Formula, Symmetry, Case, Theory, Remark, Result
"zirconium-doped tetragonal-phase HfO2 (P42/nmc), doping level 75% of cation sites", -, "stress-free, one quasi-random Zr24Hf8O64 cell", HSE, the same calculation in r2SCAN+rVV10 missed its lab check, mean static permittivity (at fixed strain) 56.8; lowest principal static permittivity (at fixed strain) 18.0; middle principal static permittivity (at fixed strain) 76.1; highest principal static permittivity (at fixed strain) 76.2
Y on Hf's site near the interface of monoclinic HfO2(001) on amorphous SiO2, -, "0.9 Å into the monoclinic HfO2 from interface 2, at a site bonded to 7 O", HSE, one site in one model, "net spin moment (charge state +1) 0.00 μB; length of the Y atom's shortest bond, to O (charge state +1) 2.06 Å; intrinsic atomic orbital (IAO) charge of the Y atom (charge state +1) 1.31 e"
cubic Ni-Al compound NiAl, Pm-3m, "in shear on (110) along [1-11], other stresses relaxed", r²SCAN, -, distance between the Ni-Ni neighbours that the load stretches most (at 17.5% shear strain) 3.204 Å; distance between the Ni-Ni neighbours that the load stretches most (at 21% shear strain) 3.278 Å; distance between the Ni-Ni neighbours that the load stretches most (at 24.5% shear strain) 3.349 Å; distance between the Ni-Ni neighbours that the load stretches most (at 28% shear strain) 3.418 Å; distance between the Ni-Ni neighbours that the load stretches most (at 28.9% shear strain) 3.434 Å; distance between the Ni-Ni neighbours that the load stretches most (at 29.8% shear strain) 3.451 Å
cyclo[CCH(O)CH2CH2CCHCH2CH2]* + O* → cyclo[CCH(O)CH2CH2CCHCH2CH]* + OH* on Ir(111), -, -, optB88-vdW//rev-vdW-DF2, not checked against measurements, reaction energy (each species adsorbed separately) -0.33 eV
reaction cyclo[CCHCHCHCH]* → cyclo[CCCHCHCH]* + H* on Ni/Si-terminated NiSi(111) precovered with 13.0 Si per nm², -, 1.16 nm² cell, rev-vdW-DF2, this method missed its lab check on clean surfaces' barriers, "activation barrier from the adsorbed reactant 1.13 eV; reverse activation barrier from the separately adsorbed products 1.60 eV; energy of the transition state less that on the clean surface, both relative to the gas 0.54 eV"
formation of CH3COOH and Ge(OH)(GeH3)(SiH3)(OSiH3) from CH3C(O)OOH and Ge(OH)(GeH3)(SiH3)2 in aqueous solution, -, "undissociated molecules at 1 mol/L in pure water, no explicit solvent", DLPNO-CCSD(T)/CBS//B3LYP-D4 plus ωB97M-V/SMD solvation, checked against only a few measurements, Gibbs energy of reaction at 25 °C -450.2 kJ/mol
Q³ α-cristobalite SiO2(101) surface (4.9 SiOH nm⁻²), -, "band of the Si-O stretch of OH bonded to Si (mixed with the motion of the slab's own bonds; bend of OH bonded to Si; the higher in wavenumber of 2 such; one mode per cell) at the reacting site after the step O-H* + HfCl4 → O-HfCl3* + HCl, 1.6 nm² cell", rev-vdW-DF2, not checked against measurements; the product may have lower forms, "infrared intensity (per cell, field normal to the surface) 1.4 km/mol"
phenol adsorbed on bare C54-TiSi2(001), -, "coverage 0.64 per nm², intact", r2SCAN+rVV10, "not checked against measurements; the thin slab distorts; the surface is metastable, as it has a lower form", adsorption energy (negative if bound) -1.37 eV
gaseous Al(OAc)2⁺, -, "singlet, cation of: bis(acetato)aluminium", ωB97X-D3(BJ), -, Al-O distance (center to ligand) 1.812 Å; smallest O-Al-O angle 73 degrees; largest O-Al-O angle 130 degrees
low-density non-crystalline InGaZnO4 (mass density 5.53 g/cm³), -, "O atom (neighbours Ga at 1.84 Å (which has 4 O), In at 2.06 Å (5 O), In at 2.15 Å (4 O); 3.1 Å from the defect) at an O vacancy (charge +1; the missing O was bonded to 2 In and 1 Ga; nearest metals In at 2.0 Å, In at 2.2 Å, Ga at 2.8 Å, Zn at 3.8 Å and Zn at 4.0 Å)", LAK on r2SCAN geometries, a learned potential made the glass; this form is never the stable one in HSE06, net s spin on the atom (in its PAW sphere) 0.008 electrons; net p spin on the atom (in its PAW sphere) 0.069 electrons
gas-phase reaction Co(iPr-amd)2 + H2 → CoH(iPr-amd) + HiPr-amd, -, "iPr-amd: N,N'-diisopropylacetamidinato", r2SCAN-D4//PBE0-D3(BJ), not checked against measurements; the saddle lies below the separated products; oxidative addition wasn't searched, "activation enthalpy at 298 K (one step, from separated reactants) 54.4 kJ/mol"
gas-phase ion-pair formation e⁻ + HfCl3(OPh) → HfCl3⁺ + OPh⁻ + e⁻, -, -, PBE0-D3(BJ)//ωB97X-D3(BJ), not checked against measurements, thermochemical threshold energy at 0 K 10.07 eV
isolated slab with 6 metal-atom layers built from bulk ferroelectric Pca21 ZrO2 in the (100) orientation, -, "polar axis c, in-plane lattice relaxed, with areas as cut, bare", r2SCAN+rVV10, "this method missed its lab check; the film left that phase as it relaxed, and what it became depends on the search", "change from the bulk in the spacing between cation layers 1 and 2 (counted from the surface, mean of both faces) -6.1 %; change from the bulk in the spacing between cation layers 2 and 3 (counted from the surface, mean of both faces) 4.4 %; change from the bulk in the spacing between cation layers 3 and 4 (counted from the surface, mean of both faces) -6.5 %"
electron-induced heterolytic cleavage WCl(OH) → W(OH)⁺ + Cl⁻ in the gas phase, -, -, B2GP-PLYP-D3(BJ)//ωB97X-D3(BJ), not checked against measurements; a ground state's spin is unsure, thermochemical threshold energy at 0 K 8.80 eV
zinc-blende GaP, -, "Ga vacancy defect (Vac_{Ga}), charge -1, spin 1, about C3v symmetry, nucleus: P with 4 Ga at 2.36 to 2.37 Å, 3.91 Å from the atom with the most spin, mean of 3 alike", r2SCAN on HSE06 geometries, -, net spin on the atom (in its Voronoi cell) 0.030 electrons
amorphous Al2O3 with 7.2 OH per nm², -, "etch step *Al + *OH + HCl(g) → *Al-Cl + H2O(g) (HCl turning OH into H2O), 1.11 nm² cell", rev-vdW-DF2//r2SCAN+rVV10, "not checked against measurements; one patch of a glass that a learned potential made; the surface is metastable, as it has a lower form", "reaction energy (from the separated reactants to the separated products) -0.41 eV; reaction energy (from the separated reactants to the adsorbed products, before desorption) -0.69 eV; desorption energy of the gaseous product 0.28 eV"
monoclinic HfO2, -, "Ir-on-Hf substitution (Ir_{Hf}), net spin 0 μB at charge -5 and 1 μB at charge -6, in a metastable form at charge -5", HSE, the same atoms are lower as another defect; an unsure charge correction; the host also self-traps holes; such values missed their lab check, emission width at 0 K (hole capture at charge -6) 0.45 eV
wurtzite ZnO, P63mc, "N on O's site next to interstitial H, charge 0, Cs symmetry, local vibrational mode: the 2nd highest of 3, a bend or wag of H across its bond to N", RPBE at r2SCAN's lattice, -, harmonic wavenumber 801 cm-1
hexagonal BaZrSe3, P63/mmc, r2SCAN structure, r2SCAN+SOC, "without dispersion, so weakly bound layers or chains may lie too far apart; its Fermi surface is small, so slight doping could change this greatly; it has a gap, or nearly one, in some functional, so may be no metal", mean Fermi velocity 1.92 ×10⁵ m/s
glassy In2O3, -, "O atom (bonded to 3 In; 2.69 Å from the defect) at an O vacancy holding one H (charge +1; as H on metal; the missing O was bonded to 4 In; nearest metals In at 2.0 Å, In at 2.5 Å, In at 2.6 Å, In at 3.0 Å and In at 3.7 Å)", r²SCAN, "not checked against measurements; a learned potential made the glass; without the cell's charged background, about 0.2 eV higher per unit of positive charge; with the core hole its sign may differ", initial-state O 1s binding-energy shift (relative to its element's mean in the defect-free film) 0.13 eV; initial-state O 1s binding-energy shift (relative to the same atom without the defect) 0.18 eV
self-trapped holes (a peroxide at charge +2) in amorphous Ga2O3, -, "on atoms within a few Å of an O site at the top of the valence band, originally bonded to Ga at 1.87 Å, Ga at 1.98 Å, Ga at 2.07 Å, Fermi level at the conduction band minimum, against the perfect film", r²SCAN, "a learned potential made the glass; not checked against measurements, and a related check on crystals missed; a single hole may be bound too weakly; one site in one model", formation energy (charge +1) 2.04 eV
neutral hydrolysis of the Si-N bond in the silicon oxynitride cluster model Si(OSiH3)3-NHSiH3 in water, -, "3 further explicit waters, in pure water, associative path", r2SCAN-D4/SMD//B3LYP-D4, this method missed its lab check; ωB97M-V's Si-N barriers are far below those from measured etch rates, "Gibbs energy barrier at 25 °C (largest rise from the reactants or any minimum reached first) 70.0 kJ/mol; log10 of the Eyring rate per bond in s⁻¹ (25 °C, in pure water) 0.5"
bare Cu(111) surface, -, "reaction [C4H9O3P]H* + RuCp2 → [C4H9O3P]Ru(C5H5)* + CpH (RuCp2 = bis(cyclopentadienyl)ruthenium) at a full inhibitor layer of butylphosphonic acid (bound by BuPO3H2 → PC4H10O3* + ½ H2; 5.4 per nm²), less one molecule per cell,, 1.48 nm² cell, gas at 10 Pa", transition-state theory on r2SCAN+rVV10, "not checked against measurements; a higher saddle may lie on the way; from a constrained structure, not a true saddle; the reference layer relaxed to a lower form; with estimated vibrations", "Arrhenius activation energy of the reaction from the adsorbed state (250 °C) 3.11 eV; log10 of the prefactor of the reaction from the adsorbed state in s⁻¹ (250 °C) 12.7; log10 of the rate constant of the reaction from the adsorbed state in s⁻¹ (250 °C) -17.3; log10 of the reverse rate constant in s⁻¹ (250 °C) 3.8; log10 of the forward rate per site in s⁻¹, ignoring the reverse reaction (250 °C) -25.6"
orthorhombic GeAsSe, Pnna, Si-on-Se substitution (Si_{Se}), r2SCAN+rVV10, -, "unpaired electrons (charge +2) 0.0; unpaired electrons (charge 0) 0.0; unpaired electrons (charge -1) 1; unpaired electrons (charge -2) 0.0; local moment on the Si atom (charge -1, in its PAW sphere) 0.14 μB"